We ran hybrid DFT (HSE06) on TaIrNi (P6₃/mmc) and found that its minimum optical phonon frequency ω_min at the Γ point (imaginary modes negative) is 62.83 cm^-1.